VPd2Au2 (I4/mmm), neutral vanadium-on-gold antisite defect, 25-atom cell, from the pure elements
functional: DFT-PBEsol
formation enthalpy: 0.1 eV

CsLiPbSe2 (C2/m), (100) surface plane, 7.6 Å film
functional: DFT-HSE06
ionisation energy: 4.6 eV

LaNiCu2 (P-1), (110) surface plane, 12.1 Å film
functional: DFT-HSE06
theoretical band-gap energy: 0.0 eV

Ti4Nb3Pt2 (P-3m1), (10-10) surface plane, 7.7 Å film
functional: DFT-PBEsol
electron work function: 3.9 eV

RbScGeCl6 (P312), (11-20) surface plane, 10.0 Å film
functional: DFT-r2SCAN
E_surf: 0.2 J m⁻²

Mg2Sn2GeO8 (C2)
functional: DFT-HSE06
theoretical band-gap energy: 4.4 eV

V4Rh4Co (I4/mmm), copper atom occupying a rhodium lattice site (Cu_Rh), 1 in 12
functional: DFT-r2SCAN
unit-cell edge length a: 8.008 Å
lattice parameter c: 3.653 Å
mean distance between the dopant and its 12 nearest neighbours: 2.611 Å
ΔV_atom/V_atom: -0.616 %

La2Cu2O5 (C2/m), (100) surface plane, 18.3 Å film
functional: DFT-PBEsol
remark: doubtful
electron work function: 4.5 eV

HfSnSe4 (P21/m)
functional: DFT (LDA)
theoretical minimum direct band gap: 0.865 eV

HfTi2O6 (P1), neutral oxygen vacancy (VO) (site 1 of 6), 36-atom cell
functional: DFT-HSE06
remark: doubtful: two programs disagree under PBEsol
theoretical HOMO-LUMO gap: 1.808 eV
total spin magnetic moment of the cell: 2 Bohr magnetons

Pt8Ge (I4/mmm), (100) surface plane, 8.3 Å film
functional: DFT-r2SCAN
E_surf: 1.6 J m⁻²

Ag3AsS4 (Pmn21), (100) surface, 3.9 Å film
functional: MS0
conduction band minimum below the vacuum level: 3.7 eV

In7AlAs3Sb5 (P3m1), neutral Sb interstitial, 48-atom cell
functional: DFT-r2SCAN
maximum host-atom displacement: 1.455 Å

HfCo2Ni2Ga3 (P-4m2)
functional: LDA+SOC
theoretical band-gap energy: 0.0 eV

IrCu3 (P4/nmm), (100) surface plane, 4.0 Å film
functional: SG4
electron work function: 4.6 eV

h-ditungsten trinitride, atomically thin sheet, 1 layer
functional: vdW-DF3-opt2
electron work function: 7.2 eV

chalcopyrite CuBS2, tellurium atom occupying a boron lattice site (TeB), 1 in 8
functional: vdW-DF3-opt1
remark: doubtful: it includes the strain energy of another functional's geometry
energy of substitution: 3.9 eV

manganese mononitride (MnN) (Fm-3m), selenium atom occupying a nitrogen lattice site (SeN), 1 in 16
functional: DFT-r2SCAN
remark: not the ground state
electronic density of states near the Fermi level (within about 0.4 eV): 0.470 states/eV per atom
spin polarisation of the electronic states near the Fermi level: 18.29 %
total spin magnetic moment of the cell: 55.03 Bohr magnetons
highest spin moment of any atom: 3.479 Bohr magnetons

ordered W0.625Mo0.375 (P4/mmm)
functional: OFR2
electronic density of states near the Fermi level (within about 0.4 eV): 0.537 states/eV per atom

Zr3SiO (Cmcm)
functional: r2SCAN+rVV10
electronic density of states near the Fermi level (within about 0.4 eV): 0.382 states/eV per atom

Pb3Zr2TiO9 (Cm), bismuth atom occupying a lead lattice site (BiPb) (7-fold site), 1 in 9
functional: DFT-r2SCAN
total spin magnetic moment of the cell: 1 Bohr magnetons
highest spin moment of any atom: 0.420 Bohr magnetons

Ta2PtAl3 (P63/mmc)
functional: PET-OMat-S (machine-learned potential)
GH: 100.1 GPa
Hill-averaged Young's modulus: 251.9 GPa
C11: 300.7 GPa
C12: 87.87 GPa
C13: 116.2 GPa
C33: 325.3 GPa

ordered Ir3Sn0.25Ge0.75 (P-42m)
functional: DFT-r2SCAN
V/N: 15 Å³/atom

VPdS2 (P-6m2), (11-20) surface plane, 6.1 Å film
functional: DFT-HSE06
electron work function: 4.9 eV

ordered Cd0.75Hg0.25Te (I-42m), antimony atom occupying a cadmium lattice site (SbCd) (site 2 of 2), 1 in 15
functional: DFT-r2SCAN
unit-cell edge length a: 6.581 Å
lattice parameter c: 13.27 Å
mean distance between the dopant and its 4 nearest neighbours: 3.006 Å
ΔV_atom/V_atom: 1.771 %

In2CuMnS4 (I-42m), Zn substituting for In, 1 in 8
functional: rMS-RPBEl
remark: doubtful: it includes the strain energy of another functional's geometry
energy of substitution: -1.4 eV

Y2Pd4Sn (R-3m), (10-11) surface, 3.9 Å film
functional: WC
remark: doubtful: it includes the strain energy of another functional's geometry
E_surf: 1.6 J m⁻²

Ga4Al3P3Sb4 (R3m)
functional: DFT-PBEsol
ΔEf: -0.2 eV atom⁻¹

TiRhCoIn (I-4m2), neutral rhodium-on-titanium antisite defect (RhTi), 32-atom cell
functional: DFT-r2SCAN
electronic density of states near the Fermi level (within about 0.4 eV): 0.415 states/eV per atom
total spin magnetic moment of the cell: 0.000 Bohr magnetons
highest spin moment of any atom: 1.656 Bohr magnetons

ordered In0.125Ga0.375Al0.5Sb0.875As0.125 (P1)
functional: B1WC
theoretical band-gap energy: 0.8 eV

ordered ZnSe0.25Te0.75 (P3m1), neutral zinc self-interstitial (Zn_i), 32-atom cell
functional: TASK
theoretical max. energy gap near EF: 0.377 eV
theoretical HOMO-LUMO gap: 0.377 eV

SrRhBi (P21/m), (010) surface plane, 11.3 Å film
functional: HSEsol
electron work function: 3.4 eV